Calculated properties

Ru(0001), with a quarter layer of O in hcp hollows (2×2), surface Ru atom (bonded to O and 9 Ru, and to Cl of the adsorbate; 1.1 Å below the adsorbate-free surface's top heavy atom; one of 4 alike) beside reacted GeCl4 (split into Cl2Ge (on O and Ru) and 2 × Cl (on Ru)), coverage 0.99 per nm²
functional: r2SCAN ΔSCF on r2SCAN+rVV10 geometries
remark: its lab check passed, but had no case like this; other products may be lower
core-level Ru 3d5/2 binding energy (from the Fermi level, calibrated to one measured line): 280.12 eV
core-level Ru 3d5/2 binding-energy shift (relative to the substrate's own line): 0.12 eV
initial-state part of the Ru 3d5/2 shift (relative to the substrate's own line): 0.20 eV
final-state (screening) part of the Ru 3d5/2 shift (relative to the substrate's own line): -0.08 eV

RuAl(110) (clean surface), surface Ru atom (bonded to 6 Al and 4 Ru, and to N of the adsorbate; 0.2 Å above the adsorbate-free surface's top heavy atom; one of 2 alike) beside intact adsorbed SiH(NMe2)3, surface coverage 1.00 nm⁻²
functional: r2SCAN ΔSCF on r2SCAN+rVV10 geometries
remark: its lab check passed, but had no case like this; its calibration, in a metal, may not carry over; at best metastable, as a reacted form is lower
core-level Ru 3d5/2 binding energy (from the Fermi level, calibrated to one measured line): 278.83 eV